Q: What does r2SCAN ΔSCF on r2SCAN+rVV10 geometries give for a surface Al atom (bonded to 5 O, and to O of the adsorbate; 2.0 Å below the adsorbate-free surface's top heavy atom) beside intact adsorbed iPrOH on a-Al2O3 functionalized with OH at 7.2 groups/nm² (adsorbed at a surface density of 0.90 × 10¹⁴ per cm²) (remark: one small patch, and a learned potential made the glass; the surface is metastable, as it has a lower form; its calibration, in a metal, may not carry over)?
A: The core-level Al 2p3/2 binding energy (from the vacuum level of the adsorbate-free surface, calibrated to one measured line) is 79.90 eV.

Q: What does r2SCAN ΔSCF on r2SCAN+rVV10 geometries give for a surface Al atom (bonded to 6 Ni and 4 Al, and to F of the adsorbate; 0.1 Å above the adsorbate-free surface's top heavy atom; one of 2 alike) beside reacted F2 (split into 2 × F (on Al)) on bare NiAl(110) (coverage 1.08 per nm²) (remark: its lab check passed, but had no case like this; its calibration, in a metal, may not carry over; other products may be lower)?
A: The core-level Al 2p3/2 binding energy (from the Fermi level, calibrated to one measured line) is 72.94 eV.